According to r²SCAN, Mg$_{3}$BaGe$_{2}$ (space group P4/nmm) has a density of 3.92 g/cc, a decomposition energy (negative if stable) of 11 meV/atom, a cohesion energy of 2.98 eV atom⁻¹ and a density of states at the Fermi level of 0.03 per eV per atom. According to r²SCAN, Ba$_{2}$OTe (space group P4/nmm) has a density of 5.37 g/cc, a decomposition energy (negative if stable) of -46 meV/atom and a cohesion energy of 4.78 eV atom⁻¹.